Computed values

[PBE] ZnSnN₂ (space group Cm): energy relative to the Pna21 order = 106.9 meV/atom